First-principles data

| Crystal | Symmetry | Method | Theoretical bandgap [eV] |
|---|---|---|---|
| WAu4 | I4/m | r2SCAN+rVV10 | 0.00 |